r2SCAN with the RPA's correction gives a neutral Pd vacancy defect in hexagonal SrPd3Zn2 in P6/mmm a V_Pd formation energy (RPA-corrected) of 1.91 eV.

r2SCAN with the RPA's correction gives a neutral Pd vacancy defect in D022 NbPd3 in I4/mmm a V_Pd formation energy (RPA-corrected) of 2.25 eV.

r2SCAN with the RPA's correction predicts that a neutral Pd vacancy defect in tetragonal MgPd2Cu in I4/mmm has a V_Pd formation energy (RPA-corrected) of 1.47 eV.

r2SCAN with the RPA's correction predicts that a neutral Pd vacancy in D022 TaPd3 in I4/mmm has a V_Pd formation energy (RPA-corrected) of 2.28 eV.

r2SCAN with the RPA's correction gives a neutral Pd vacancy defect in Heusler ScPd2In a V_Pd formation energy (RPA-corrected) of 1.64 eV.

r2SCAN with the RPA's correction predicts that a neutral Pd vacancy in CsCl-type MgPd in Pm-3m has a V_Pd formation energy (RPA-corrected) of 1.66 eV.

r2SCAN with the RPA's correction predicts that a neutral Pd vacancy defect in cubic Pd3Pb in Pm-3m has a V_Pd formation energy (RPA-corrected) of 1.39 eV.

r2SCAN with the RPA's correction gives a neutral Pd vacancy defect in hexagonal SmPd2Al3 in P6/mmm a V_Pd formation energy (RPA-corrected) of 2.45 eV.